| crystal | symmetry | system | method | remark | specific surface energy [J/m^2] |
|---|---|---|---|---|---|
| MgAg<sub>2</sub>Cu(100) | I-4m2, no. 119 | 5.9 Å film | r²SCAN | - | 1.1 |
| CaCu<sub>2</sub>S<sub>2</sub>(11-20) | P-3m1, no. 164 | 3.8 Å film | HSE06 | - | 0.5 |
| Fe<sub>2</sub>CoNi(110) | Pmmm, no. 47 | 8.1 Å film | vdW-DF2 | doubtful: it includes the strain energy of another functional's geometry | 1.7 |
| ScNiAlN(100) | P4/nmm, no. 129 | 9.9 Å film | HSE06 | doubtful: it includes the strain energy of another functional's geometry | 1.6 |
| EuGa<sub>4</sub>(100) | I4/mmm, no. 139 | 4.3 Å film | PBEsol | - | 0.9 |
| WCr<sub>2</sub>(001) | I4/mmm, no. 139 | 17.6 Å film | PET-OMat-S (machine-learned potential) | - | 3.1 |
| Ni<sub>4</sub>Al(001) | I4/m, no. 87 | 3.5 Å film | r²SCAN+rVV10 | - | 2.7 |
| PbGeTeO<sub>6</sub>(11-20) | P312, no. 149 | 7.7 Å film | HSE06 | - | 0.9 |
| scandium(III) sulfide(010) | Fddd, no. 70 | 10.3 Å film | PET-MAD-S 1.6 (machine-learned potential) | - | 0.6 |
| La3Pd2CuIn3 | P-62m | (10-10) surface, 13.2 Å film | r²SCAN | - | 1.1 |
| MgGa<sub>2</sub>SiN<sub>4</sub>(100) | I-42m, no. 121 | 4.5 Å film | PBEsol | - | 3.2 |
| Nb<sub>4</sub>Mo(110) | I4/m, no. 87 | 20.6 Å film | optB86b-vdW | doubtful: it includes the strain energy of another functional's geometry | 2.7 |
| Ta<sub>3</sub>Pd(100) | Cmmm, no. 65 | 8.6 Å film | PET-OMat-S (machine-learned potential) | - | 2.5 |
| Tl2ReCl2Br4 | C2/m | (110) surface, 11.5 Å film | HSE06 | not the ground state | 0.0 |
| Pt4Ni3Sn | I4/mmm | (100) surface, 7.8 Å film | HSE06 | doubtful: it includes the strain energy of another functional's geometry | 1.6 |
| Zr<sub>2</sub>Ir<sub>6</sub>B(111) | Fm-3m, no. 225 | 18.6 Å film | r²SCAN | - | 2.5 |
| La<sub>4</sub>Zn<sub>2</sub>O(001) | I4/mmm, no. 139 | 14.6 Å film | LDA | doubtful: it includes the strain energy of another functional's geometry | 0.8 |
| RuInO<sub>4</sub>(001) | P2/c, no. 13 | 5.2 Å film | HSEsol | not the ground state; doubtful: it includes the strain energy of another functional's geometry | 1.4 |
| Nb<sub>2</sub>VWC<sub>3</sub>(11-20) | R3m, no. 160 | 7.7 Å film | r²SCAN | - | 3.0 |
| MnCoAlB<sub>2</sub>(010) | Amm2, no. 38 | 5.8 Å film | r²SCAN | - | 3.1 |
| Ti<sub>2</sub>TaMo<sub>6</sub>(100) | C2/m, no. 12 | 7.7 Å film | HSE06 | doubtful: it includes the strain energy of another functional's geometry | 3.1 |
| Pt<sub>4</sub>NiGa(010) | Cmmm, no. 65 | 11.1 Å film | r²SCAN | - | 1.7 |
| Y3Pd | Pnma | (100) surface, 3.5 Å film | PBEsol | - | 1.3 |
| Ti6Bi2N | P-3m1 | (0001) surface, 9.6 Å film | r²SCAN | - | 1.5 |
| AlN | P42/mnm | (110) surface, 13.1 Å film | PBEsol | - | 2.5 |
| NaCaCoH<sub>6</sub>(110) | F-43m, no. 216 | 9.8 Å film | r²SCAN+rVV10 | doubtful: it includes the strain energy of another functional's geometry | 0.8 |
| BaAu<sub>3</sub>Ge(100) | I4mm, no. 107 | 11.9 Å film | PET-OMAD-S (machine-learned potential) | - | 0.7 |
| Sc<sub>6</sub>Sn<sub>2</sub>N(111) | Fm-3m, no. 225 | 20.5 Å film | HSE12 | doubtful: it includes the strain energy of another functional's geometry | 1.1 |
| K<sub>2</sub>CuNbSe<sub>4</sub>(100) | Fddd, no. 70 | 7.1 Å film | PBEsol | doubtful: a missing or small moment may come from starting with too little spin, or none | 1.0 |
| MgAuSb(110) | F-43m, no. 216 | 6.8 Å film | PBEsol | - | 0.7 |
| Zr8Cu | I4/mmm | (100) surface, 9.5 Å film | HSE06 | doubtful: it includes the strain energy of another functional's geometry | 1.8 |
| Ti<sub>3</sub>W<sub>2</sub>Zn(110) | P4/mmm, no. 123 | 9.0 Å film | r²SCAN | - | 2.4 |